First-principles data

Task: estimate the r2SCAN meta-GGA result for the (001) surface of NaSr7Ir4Ta4O24 [P1].
Answer: surface energy σ 1.39 J/m2